When C16H11N3 [P-1, #2] (P = 2 GPa) is calculated with HSE06+D3, the longest H bond length in the first coordination shell is 1.083 Å and the dilatation ΔV/V is -11.56 %. When C18H16N4O2 [P-1, #2] (P = 4 GPa) is calculated with r²SCAN+D3(BJ), the longest H bond length in the first coordination shell is 1.090 Å and the dilatation ΔV/V is -15.46 %. When C16H20S2 [P-1, #2] (P = 1 GPa) is calculated with r²SCAN+D3(BJ), the longest H bond length in the first coordination shell is 1.093 Å and the dilatation ΔV/V is -6.799 %. When C6H8N10O10 [P-1] (+0.8% biaxial strain in the (010) plane) is calculated with HSE06+D3, the longest H bond length in the first coordination shell is 1.028 Å and the lattice strain perpendicular to the (010) planes is -0.515 %. We ran HSE06+D3 on C6H18SSi2 [C2/c] (at 2 GPa) and found that its longest H bond length in the first coordination shell is 1.091 Å and its dilatation ΔV/V is -13.59 %. We ran HSE06+D3 on C3H9ClSi [P21/m, #11] (P = 2 GPa) and found that its longest H bond length in the first coordination shell is 1.090 Å and its dilatation ΔV/V is -14.95 %. We ran HSE06+D3 on C10H8N6 [P21] (at 1.5 GPa) and found that its longest H bond length in the first coordination shell is 1.083 Å and its dilatation ΔV/V is -9.443 %. We ran HSE06+D3 on C5H4F2OS2 [C2/c, #15] ((100) biaxial strain, ε = +0.5%) and found that its longest H bond length in the first coordination shell is 1.090 Å. When C6H10Br2HgN2S4 [P-1, #2] (P = 1.5 GPa) is calculated with HSE06+D3, the longest H bond length in the first coordination shell is 1.094 Å and the dilatation ΔV/V is -10.20 %. When C10H14N4O3 [P-1, #2] is calculated with rVV10, the longest H bond length in the first coordination shell is 1.092 Å. When C8H6I4 [P-1, #2] (P = 6 GPa) is calculated with r²SCAN+D3(BJ), the longest H bond length in the first coordination shell is 1.083 Å and the dilatation ΔV/V is -21.50 %. We ran r2SCAN on C4H10Cl2N6O4Zn [P21/c, #14] (P = 2 GPa) and found that its longest H bond length in the first coordination shell is 1.023 Å. We ran r²SCAN+D3(BJ) on C4H8N10O8 [P-1] (+1.5% biaxial strain in the (001) plane) and found that its longest H bond length in the first coordination shell is 1.036 Å and its lattice strain perpendicular to the (001) planes is -1.610 %. We ran HSE06+D3 on C10H10Cl2CdN6O2 [P-1, #2] ((001) biaxial strain, ε = +2.4%) and found that its longest H bond length in the first coordination shell is 1.084 Å. We ran HSE06+D3 on C8H16N2O8S2 [P-1] and found that its longest H bond length in the first coordination shell is 1.339 Å. We ran r²SCAN+D3(BJ) on C11H7N [P21] (+0.75% biaxial strain in the (001) plane) and found that its longest H bond length in the first coordination shell is 1.085 Å. When C4H10 [P21/c, #14] (P = 2 GPa) is calculated with HSE06+D3, the longest H bond length in the first coordination shell is 1.095 Å and the dilatation ΔV/V is -14.28 %. We ran r²SCAN+D3(BJ) on C10H12N2 [Cc, #9] (P = 1 GPa) and found that its longest H bond length in the first coordination shell is 1.096 Å and its dilatation ΔV/V is -4.988 %. We ran HSE06+D3 on Cl8 F3 H1 La4 [Imm2, #44] (P = 1.5 GPa) and found that its longest H bond length in the first coordination shell is 2.372 Å and its dilatation ΔV/V is -6.400 %. We ran r²SCAN+D3(BJ) on C2H6N10O2 [P-1] (at 6 GPa) and found that its longest H bond length in the first coordination shell is 1.053 Å and its dilatation ΔV/V is -14.87 %. We ran r²SCAN+rVV10 on Cl4 H2 Si2 [P21/c, #14] (under uniaxial strain of +1% in the [001] direction) and found that its longest H bond length in the first coordination shell is 1.475 Å. When C16H8F6O6S2 [P-1] (at 1 GPa) is calculated with HSE06+D3, the longest H bond length in the first coordination shell is 1.080 Å and the dilatation ΔV/V is -6.572 %. When C6H4ClNO [P21, #4] (P = 1 GPa) is calculated with r²SCAN+D3(BJ), the longest H bond length in the first coordination shell is 1.081 Å. We ran r²SCAN+D3(BJ) on C10H6As4O4 [Fmmm, #69] ((001) biaxial strain, ε = -2.4%) and found that its longest H bond length in the first coordination shell is 1.076 Å. We ran HSE06+D3 on C4H2N4S4 [C2/c, #15] (P = 6 GPa) and found that its longest H bond length in the first coordination shell is 1.080 Å and its dilatation ΔV/V is -23.09 %. When C7H5Br2NO2 [P-1] (-1% uniaxial strain along [001]) is calculated with r²SCAN+D3(BJ), the longest H bond length in the first coordination shell is 1.088 Å. We ran r²SCAN+D3(BJ) on C2H6Cl5TaTe [Cmc21, #36] and found that its longest H bond length in the first coordination shell is 1.087 Å. We ran r²SCAN+rVV10 on Sn2H2Cl4 [P21/c] (at 1.5 GPa) and found that its longest H bond length in the first coordination shell is 1.694 Å and its dilatation ΔV/V is -10.19 %. When C22H10Cl4N2 [P-1, #2] (P = 2 GPa) is calculated with r²SCAN+D3(BJ), the longest H bond length in the first coordination shell is 1.084 Å and the dilatation ΔV/V is -10.86 %. We ran rVV10 on C20H20AsF6O4S12 [P-1, #2] and found that its longest H bond length in the first coordination shell is 1.104 Å. We ran rVV10 on C6H16O14 [P-1, #2] ((001) biaxial strain, ε = -1.5%) and found that its longest H bond length in the first coordination shell is 1.016 Å. We ran HSE06+D3 on C10H4Cl2N2S [P-1, #2] (P = 3 GPa) and found that its longest H bond length in the first coordination shell is 1.081 Å and its dilatation ΔV/V is -15.77 %.